## orthorhombic Zn5Rh6Hf (Cmmm, orthorhombic)
DFT-r2SCAN results
mass density: 11.20 g/cc
decomposition energy ΔEd (compound minus competing phases): -4 meV/atom
E_coh: 4.49 eV per atom
total density of states (TDOS) at EF: 0.36 per eV per atom

## tetragonal AuPd2Ni2 (I4/mmm, tetragonal)
DFT-r2SCAN results
E_form: -0.01 eV per atom

## monoclinic Ru2O5 (C2/c, monoclinic)
DFT-r2SCAN results
V/N: 10.6 Å^3/atom

## Mo2O5 (P-1)
r2SCAN+U results
mass density: 4.17 g/cc

## tetragonal ZnBaSb2 (I4/mmm, tetragonal)
DFT-r2SCAN results
V/N: 30.3 Å^3/atom

## rhombohedral Th3Sb3As(12-32) surface (R3c, rhombohedral)
r2SCAN+rVV10 results
remark: may be polar
surface energy σ: 1.21 J/m²

## tetragonal Pt4CoFeMo2 (P4/mmm, tetragonal)
DFT-r2SCAN results
remark: the magnetic order is undecided
net spin moment: 0.00 μB per atom

## tetragonal RuSb2O6(211) surface (P42/mnm, tetragonal)
DFT-r2SCAN results
ionization energy: 5.42 eV

## trirutile-type Al2TeO6
DFT-HSE06 results
E_form: -2.22 eV per atom

## orthorhombic SnFe3 (Pmmn, orthorhombic), double counting: fixed, bands: r2scan, kelvin: 600
r2SCAN+DMFT at 600 K with a fixed double counting, paramagnetic results
band gap of the paramagnetic state from DMFT: 0.0 eV
max. long-lived local moment mz (DMFT, PM phase): 1.84 μ_B
largest instantaneous local magnetic moment along one axis from DMFT: 2.36 μ_B

## ScGe3N5 (P63/m)
DFT-r2SCAN results
mass density: 4.63 g/cc
decomposition energy ΔEd (compound minus competing phases): 54 meV/atom
E_coh: 4.96 eV per atom

## trigonal AlTi3P4 (P3m1, trigonal)
r2SCAN+rVV10 results
net spin moment: 0.00 μB per atom